Computed values

compound	system	method	remark	result
clean (111) surface of platinum	reaction MoCl5 → MoCl4* + Cl* at a full inhibitor layer of 3-hexyne (bound by hexyne → C6H9* + ½ H2; 3.0 per nm²), less one molecule per cell,, 1.67 nm² cell	r2SCAN+rVV10	an unconfirmed saddle	reacting Mo-Cl distance at the transition state 3.28 Å; reacting Mo-Pt distance at the transition state 3.58 Å; reacting Cl-Pt distance at the transition state 2.42 Å
clean (0001) surface of ruthenium	reaction MoCl5 → MoCl4* + Cl* at a full inhibitor layer of pyridine (bound by pyridine → pyridine*; 2.5 per nm²), 1.57 nm² cell	r2SCAN+rVV10	includes a rearrangement of the surface; the inhibitors move aside, over an unknown barrier	reacting Mo-Cl distance at the transition state 2.98 Å; reacting Mo-Ru distance at the transition state 3.67 Å; reacting Cl-Ru distance at the transition state 3.37 Å
bare C54-phase TiSi2(001)	reaction MoCl5 → MoCl4* + Cl* at a full inhibitor layer of trimethoxy(propyl)silane (bound by Si(nPr)(OMe)3 → SiC5H13O2* + CH3O*; 1.3 per nm²), 1.57 nm² cell	r2SCAN+rVV10	an unconfirmed saddle; other bonds change too; the inhibitors move aside, over an unknown barrier; the slab has a lower form	reacting Mo-Cl distance at the transition state 2.76 Å; reacting Mo-Si distance at the transition state 2.57 Å; reacting Cl-Ti distance at the transition state 2.60 Å
bare Cu(111)	reaction MoO2Cl2 → MoO2Cl* + Cl* at a full inhibitor layer of 3-hexyne (bound by hexyne → C6H9* + ½ H2; 2.7 per nm²), 1.48 nm² cell	r2SCAN+rVV10	-	reacting Mo-Cl distance at the transition state 3.31 Å; reacting Mo-Cu distance at the transition state 3.63 Å; reacting Cl-Cu distance at the transition state 2.60 Å
clean (110) surface of tungsten	reaction MoCl5 → MoCl4* + Cl* at a full inhibitor layer of butylphosphonic acid (bound by BuPO3H2 → PC4H10O3* + ½ H2; 5.4 per nm²), 1.48 nm² cell	r2SCAN+rVV10	an unconfirmed saddle	reacting Mo-Cl distance at the transition state 3.39 Å; reacting Cl-W distance at the transition state 5.98 Å
clean (110) surface of molybdenum	reaction MoO2Cl2 → MoO2Cl* + Cl* at a full inhibitor layer of HCOOH (bound by HCOOH → CHO2* + ½ H2; 7.2 per nm²), 1.54 nm² cell	r2SCAN+rVV10	-	reacting Mo-Cl distance at the transition state (shorter of two) 2.49 Å; reacting Mo-Cl distance at the transition state (longer of two) 3.23 Å
bare TiN(100)	reaction MoCl5 → MoCl4* + Cl* at a full inhibitor layer of pivalic acid (bound by tBuCOOH → C5H9O2* + ½ H2; 3.9 per nm²), less one molecule per cell,, 1.78 nm² cell	r2SCAN+rVV10	-	reacting Mo-Cl distance at the transition state 2.88 Å; reacting Cl-Ti distance at the transition state 3.00 Å